Simulation summary

formula & system & functional & remark & result \\
\hline
reaction Ir(C2H4)2(acac)* + O* → Ir(CH3C(O)CC(CH3)O)(C2H4)2* + OH* on Ir(111) & acac: acetylacetonate & harmonic transition-state theory on RPBE//rev-vdW-DF2 & the barrier may be too low, as DFT didn't follow the whole path & log10 of the forward reaction rate per site in s⁻¹ at unit coverages and 200 °C -1.3; log10 of the forward reaction rate per site in s⁻¹ at unit coverages and 300 °C 1.3; log10 of the forward reaction rate per site in s⁻¹ at unit coverages and 400 °C 3.2; 300 °C reverse rate constant per site at unit coverages, log10(k/s⁻¹) -2.2 \\
the reaction AlH(hfac)* → AlH* + hfac* on Al-terminated θ-CuAl2(001) & hfac: hexafluoroacetylacetonate & harmonic transition-state theory on optB88-vdW//rev-vdW-DF2 & the same calculation in rev-vdW-DF2 missed its lab check on barriers; the barrier may be too low, as DFT didn't follow the whole path; DFT didn't follow the whole path & lg(k_fwd/s⁻¹) at 200 °C -0.3; lg(k_fwd/s⁻¹) at 300 °C 2.1; lg(k_fwd/s⁻¹) at 400 °C 3.9 \\
elementary step WOI3* + * → WI3* + O* on tetragonal WSi2(112) with Si termination & - & harmonic transition-state theory on RPBE//rev-vdW-DF2 & the surface itself rearranges; the saddle has no imaginary mode on a rigid slab & lg(k_fwd/s⁻¹) at 200 °C 11.2; lg(k_fwd/s⁻¹) at 300 °C 11.4; lg(k_fwd/s⁻¹) at 400 °C 11.6; 300 °C reverse rate constant per site at unit coverages, log10(k/s⁻¹) 1.3 \\
reaction SiH2Cl* → SiH2* + Cl* on Si-terminated ZrSi2(021) (axes c < a < b) & - & harmonic transition-state theory on optB88-vdW//rev-vdW-DF2 & the same calculation in rev-vdW-DF2 missed its lab check on barriers; the barrier may be too low, as DFT didn't follow the whole path & lg(k_fwd/s⁻¹) at 200 °C 8.6; lg(k_fwd/s⁻¹) at 300 °C 9.2; lg(k_fwd/s⁻¹) at 400 °C 9.6; 300 °C reverse rate constant per site at unit coverages, log10(k/s⁻¹) 5.1 \\
reaction cyclo[C(CH2CH3)(SiH)CHCHCHCH]* → cyclo[C(CH2CH3)(Si)CHCHCHCH]* + H* on Ni/Si-terminated NiSi(010) (axes b < a < c) & - & harmonic transition-state theory on optB88-vdW//rev-vdW-DF2 & the same calculation in rev-vdW-DF2 missed its lab check on barriers & lg(k_fwd/s⁻¹) at 200 °C 8.4; lg(k_fwd/s⁻¹) at 300 °C 9.3; lg(k_fwd/s⁻¹) at 400 °C 9.9; 300 °C reverse rate constant per site at unit coverages, log10(k/s⁻¹) 8.9 \\
dissociation of SiHCl* into SiCl* and H* on Si-terminated hexagonal MoSi2(10-11) & - & harmonic transition-state theory on RPBE//rev-vdW-DF2 & an earlier saddle may be higher; no saddle was found on the path & lg(k_fwd/s⁻¹) at 200 °C 13.0; lg(k_fwd/s⁻¹) at 300 °C 13.1; lg(k_fwd/s⁻¹) at 400 °C 13.1; 300 °C reverse rate constant per site at unit coverages, log10(k/s⁻¹) 8.7 \\
CH3CH2CH2CH(ads) → CH3CH2CH2C(ads) + H(ads) on the W(110) surface & - & harmonic transition-state theory on rev-vdW-DF2 & this method missed its lab check on barriers & lg(k_fwd/s⁻¹) at 200 °C 11.4; lg(k_fwd/s⁻¹) at 300 °C 11.8; lg(k_fwd/s⁻¹) at 400 °C 12.2; 300 °C reverse rate constant per site at unit coverages, log10(k/s⁻¹) 3.9 \\
surface reaction CH3C(CH)NC_ads → CH3CCH_ads + CN_ads at the Co/Si-terminated (100) surface of CoSi & - & harmonic transition-state theory on RPBE//rev-vdW-DF2 & - & lg(k_fwd/s⁻¹) at 200 °C -0.4; lg(k_fwd/s⁻¹) at 300 °C 1.9; lg(k_fwd/s⁻¹) at 400 °C 3.5; 300 °C reverse rate constant per site at unit coverages, log10(k/s⁻¹) 4.2 \\
elementary step Ti(NH2)Br3* + H* → Ti(NH2)Br2* + HBr* on N/Ti-terminated TiN(100) & - & harmonic transition-state theory on RPBE//rev-vdW-DF2 & freeing the products takes more than this barrier; only an estimate, as no saddle converged; a reactant or product has no intact minimum & log10 of the forward reaction rate per site in s⁻¹ at unit coverages and 200 °C -5.9; log10 of the forward reaction rate per site in s⁻¹ at unit coverages and 300 °C -2.3; log10 of the forward reaction rate per site in s⁻¹ at unit coverages and 400 °C 0.3 \\
reaction Ru(dmpd)2* + H* → Ru(dmpd)* + Hdmpd* on Ru(0001) precovered with 5.0 H per nm² & 1.59 nm² cell, Hdmpd: 2,4-dimethyl-1,3-pentadiene, dmpd: 2,4-dimethylpentadienyl & harmonic transition-state theory on rev-vdW-DF2 & this method missed its lab check on clean surfaces' barriers; the search may have missed a lower arrangement of the layer; the barrier may be too low, as DFT didn't follow the whole path; DFT didn't follow the whole path; may be too fast, as any rise to the separated fragments isn't counted & log10 of the forward reaction rate per site in s⁻¹ at unit coverages and 200 °C 5.2; log10 of the forward reaction rate per site in s⁻¹ at unit coverages and 300 °C 6.6; log10 of the forward reaction rate per site in s⁻¹ at unit coverages and 400 °C 7.7 \\
the reaction Mo(NH)Cl2* → MoNCl2* + H* on Mo/N-terminated β-Mo2N(001) & - & harmonic transition-state theory on optB88-vdW//rev-vdW-DF2 & the same calculation in rev-vdW-DF2 missed its lab check on barriers; the barrier may be too low, as DFT didn't follow the whole path & lg(k_fwd/s⁻¹) at 200 °C 3.7; lg(k_fwd/s⁻¹) at 300 °C 5.2; lg(k_fwd/s⁻¹) at 400 °C 6.3; 300 °C reverse rate constant per site at unit coverages, log10(k/s⁻¹) 3.7 \\
elementary step SiF2N(CH3)2* + * → N(CH3)2* + SiF2* on Si-terminated TaSi2(10-12) & - & harmonic transition-state theory on rev-vdW-DF2 & this method missed its lab check on barriers & lg(k_fwd/s⁻¹) at 200 °C 5.6; lg(k_fwd/s⁻¹) at 300 °C 7.0; lg(k_fwd/s⁻¹) at 400 °C 8.0; 300 °C reverse rate constant per site at unit coverages, log10(k/s⁻¹) 10.7 \\
surface reaction CHC(O)CC(C)O* + O* ⟶ CC(O)CC(C)O* + OH* on the Mo(321) slab & - & harmonic transition-state theory on RPBE//rev-vdW-DF2 & - & log10 of the forward reaction rate per site in s⁻¹ at unit coverages and 200 °C -4.3; log10 of the forward reaction rate per site in s⁻¹ at unit coverages and 300 °C -1.2; log10 of the forward reaction rate per site in s⁻¹ at unit coverages and 400 °C 1.0; 300 °C reverse rate constant per site at unit coverages, log10(k/s⁻¹) 4.3 \\
cyclo[C(CH2CH3)(O)CHCHCHCH]* → EtCp* + O* on Ni(111) & - & harmonic transition-state theory on optB88-vdW//rev-vdW-DF2 & the same calculation in rev-vdW-DF2 missed its lab check on barriers & lg(k_fwd/s⁻¹) at 200 °C 10.1; lg(k_fwd/s⁻¹) at 300 °C 10.7; lg(k_fwd/s⁻¹) at 400 °C 11.1; 300 °C reverse rate constant per site at unit coverages, log10(k/s⁻¹) 1.2 \\
Al(C2H5)Cl2(ads) → Al(C2H5)Cl(ads) + Cl(ads) on NiAl(110) with mixed Al/Ni termination & - & harmonic transition-state theory on optB88-vdW//rev-vdW-DF2 & the same calculation in rev-vdW-DF2 missed its lab check on barriers; the saddle has no imaginary mode on a rigid slab & lg(k_fwd/s⁻¹) at 200 °C 8.2; lg(k_fwd/s⁻¹) at 300 °C 9.0; lg(k_fwd/s⁻¹) at 400 °C 9.5; 300 °C reverse rate constant per site at unit coverages, log10(k/s⁻¹) 12.1; log10 γ at 300 °C, γ = reaction probability per gas-surface collision 0.0 \\
the reaction cyclo[C(CH2)CHCHCHCH]* + O* → cyclo[C(CH)CHCHCHCH]* + OH* on Rh(111) & - & harmonic transition-state theory on optB88-vdW//rev-vdW-DF2 & the same calculation in rev-vdW-DF2 missed its lab check on barriers & log10 of the forward reaction rate per site in s⁻¹ at unit coverages and 200 °C -3.5; log10 of the forward reaction rate per site in s⁻¹ at unit coverages and 300 °C -0.6; log10 of the forward reaction rate per site in s⁻¹ at unit coverages and 400 °C 1.5; 300 °C reverse rate constant per site at unit coverages, log10(k/s⁻¹) 6.2 \\